Crystal, Case, Theory, Remark, ΔE_elec(triplet − quintet) [eV]
gaseous CoS2⁺, "quintet, rearranged, cation of: cobalt disulfide", r2SCAN-D4//ωB97X-D3(BJ), "the triplet is spin-contaminated, so the true gap may differ much; a ground state's spin is unsure", 0.13
gaseous RuMeCl, name: chloro(methyl)ruthenium, B2GP-PLYP-D3(BJ)//ωB97X-D3(BJ), a ground state's spin is unsure, 0.12
gaseous Os(OH)⁻, "quintet, anion of: hydroxoosmium", PBE0-D3(BJ)//ωB97X-D3(BJ), -, 0.39
gaseous Ru(Me-amd)⁻, "quintet, anion of: (N,N'-dimethylacetamidinato)ruthenium", r2SCAN-D4//ωB97X-D3(BJ), "the triplet is spin-contaminated, so the true gap may differ much", 0.36
gaseous CoClBr2, name: dibromochlorocobalt, r2SCAN-D4//ωB97X-D3(BJ), "the triplet is spin-contaminated, so the true gap may differ much", 0.99
gaseous IrClBr⁺, "quintet, cation of: bromochloroiridium", B2GP-PLYP-D3(BJ)//ωB97X-D3(BJ), a ground state's spin is unsure, 0.13
gaseous Fe(PF3), name: (trifluorophosphine)iron, r2SCAN-D4//ωB97X-D3(BJ), "the triplet is spin-contaminated, so the true gap may differ much; a ground state's spin is unsure", 0.31
gaseous Ru(OH)⁻, "quintet, anion of: hydroxoruthenium", ωB97M-V//ωB97X-D3(BJ), "the triplet is spin-contaminated, so the true gap may differ much; a ground state's spin is unsure", 0.10
gaseous MnMe(CO)2, name: dicarbonyl(methyl)manganese, PBE0-D3(BJ)//ωB97X-D3(BJ), "the triplet is spin-contaminated, so the true gap may differ much", 0.51
gaseous RuCl2(OH)⁻, "quintet, anion of: dichloro(hydroxo)ruthenium", B2GP-PLYP-D3(BJ)//ωB97X-D3(BJ), -, 0.32
gaseous Mo(PF3), name: (trifluorophosphine)molybdenum, r2SCAN-D4//ωB97X-D3(BJ), "the triplet is spin-contaminated, so the true gap may differ much; a ground state's spin is unsure", 0.60
gaseous FeOCl2, name: dichlorooxoiron, B2GP-PLYP-D3(BJ)//ωB97X-D3(BJ), spin-contaminated, 0.15